First-principles data

According to r2SCAN+rVV10, gallium monosulfide (P63/mmc) (β-GaS prototype, stretched along [0001] with all other strains free to relax) (remark: the structure may change to another form before the highest stress) has a transverse strain ε_[2-1-10] under an applied tensile strain of 4.4% of -0.2 %, a transverse strain ε_[2-1-10] under an applied tensile strain of 5% of -0.2 %, a transverse strain ε_[2-1-10] under an applied tensile strain of 5.6% of -0.2 %, a transverse strain ε_[2-1-10] under an applied tensile strain of 6.2% of -0.2 %, a transverse strain ε_[2-1-10] under an applied tensile strain of 6.7% of -0.2 % and a transverse strain ε_[2-1-10] under an applied tensile strain of 7.5% of -0.2 %. According to r2SCAN meta-GGA, Ta (Im-3m) (in tension along [110], other stresses relaxed) (remark: past the first instability in r2SCAN) has a lateral strain normal to both the tensile axis and [001] at 7.5% elongation of -0.8 %. At the r2SCAN meta-GGA level, an ordered alloy formed by replacing 1 out of every 16 Ge atoms with S in germanium (Fd-3m) (neutral Ge15S supercell, space group R3m, uniaxial tension along [111], all other stress components relaxed) shows a lateral strain normal to both the tensile axis and [1-10] at 1% elongation of -0.2 %, a lateral strain normal to both the tensile axis and [1-10] at 2.5% elongation of -0.7 %, a lateral strain normal to both the tensile axis and [1-10] at 5% elongation of -1.2 %, a lateral strain normal to both the tensile axis and [1-10] at 7.5% elongation of -1.5 %, a lateral strain normal to both the tensile axis and [1-10] at 10% elongation of -1.8 % and a lateral strain normal to both the tensile axis and [1-10] at 12.5% elongation of -2.1 %. At the r2SCAN meta-GGA level, tantalum monocarbide (Fm-3m) (stretched along [111], otherwise unconstrained) (remark: past the first instability in r2SCAN) shows a transverse strain ε_[1-10] under an applied tensile strain of 12.5% of -2.7 %, a transverse strain ε_[1-10] under an applied tensile strain of 15% of -3.0 %, a transverse strain ε_[1-10] under an applied tensile strain of 17.5% of -3.4 %, a transverse strain ε_[1-10] under an applied tensile strain of 20% of -3.8 %, a transverse strain ε_[1-10] under an applied tensile strain of 22.5% of -4.2 % and a transverse strain ε_[1-10] under an applied tensile strain of 25% of -4.5 %.